DFT results

Si (silicon), Si(i)-Pt(Si) pair, net spin 1 μB at charge +1 and 0 μB at charge 0
functional: DD-r²SCAN
remark: it has rearranged away from the named sites; from an extrapolated curve; such values missed their lab check
energy released on relaxing charge state +1 from the equilibrium geometry of charge state 0 to its own: 0.06 eV
Huang–Rhys S of the final charge state +1 after a vertical transition at the geometry of charge state 0: 2.7